Simulation summary

We ran r²SCAN on Nb [Im-3m] ([110] tensile deformation with full transverse and shear relaxation) (remark: the structure may change to another form before the highest stress; past the first instability in r2SCAN) and found that its shortest Nb-Nb distance (among the unstrained crystal's neighbours, at the highest stress) is 2.66 Å and its longest Nb-Nb distance (among the unstrained crystal's neighbours, at the highest stress) is 3.88 Å.